DFT results

r2SCAN+rVV10 gives the reaction Si2H6(g) → SiH3* + SiH3* (dissociative adsorption; the two halves go to facing atoms of two dimer rows) at whichever two nearby dimer atoms give the lowest path (bare Si and bare Si) on 2×1-reconstructed clean Si(001) surface at −1.5% biaxial in-plane strain (2.29 nm² slab cell) a Si-Si distance at the transition state (a bond that the reaction forms, shorter of two) of 2.80 Å, a Si-Si distance at the transition state (a bond that the reaction forms, longer of two) of 3.25 Å, a d(Si–Si) at the TS (bond cleaved) of 2.45 Å and a νi(TS), lower bound of 87 cm^-1. r2SCAN+rVV10 predicts that the reaction SiHCl3(g) → SiCl3* + H* (dissociative adsorption) at two neighbouring atoms of a step's edge (bare Si and bare Si) on otherwise H-covered 4H-SiC(000-1) with bilayer steps (2.62 nm² cell) (remark: a structure isn't fully relaxed; its electronic state is in doubt) has a R(Si-Si) in the transition-state geometry, new bond of 4.70 Å, a transition-state interatomic distance of the H–Si bond made in the reaction of 2.03 Å, a d(Si–H) at the TS (bond cleaved) of 1.60 Å and a νi(TS), lower bound of 211 cm^-1.